Calculated properties

compound & symmetry & case & theory & remark & result \\
\hline
IGZO (InGaZnO$_{4}$) & P2/m & vacancy on the In sublattice paired with H at an interstitial site, Ga and Zn ordered in rows, charge -1, spin 1/2, on the In site with 6 O at a mean 2.19 Å, about Cs symmetry, nucleus: Zn with 5 O at 1.97 to 2.20 Å, 2.02 Å from the atom with the most spin & HSE06 & - & quadrupole coupling constant of ⁶⁷Zn -7.80 MHz; η$_{Q}$ 0.52; Voronoi spin population of the atom 0.007 electrons; s-projected spin magnetization within the atom's PAW sphere -0.004 electrons; l = 1 component of the spin population in the atom's PAW sphere -0.004 electrons; d-orbital spin population in the atom's PAW sphere 0.015 electrons \\
bare Cu(111) & - & inhibitor layer of benzenethiol (bound by PhSH → C6H5S* + ½ H2), 1.48 nm² cell & rev-vdW-DF2//r2SCAN+rVV10 & r2SCAN+rVV10 missed its lab check on layers' densities and losses & reaction energy per molecule for raising the grafting density from 0 to 0.7 nm⁻² -1.42 eV; reaction energy per molecule for raising the grafting density from 0.7 to 1.3 nm⁻² -1.38 eV; reaction energy per molecule for raising the grafting density from 1.3 to 2 nm⁻² -1.49 eV; reaction energy per molecule for raising the grafting density from 2 to 2.7 nm⁻² -1.46 eV; reaction energy per molecule for raising the grafting density from 2.7 to 3.4 nm⁻² -0.92 eV; reaction energy per molecule for raising the grafting density from 3.4 to 4 nm⁻² -1.08 eV \\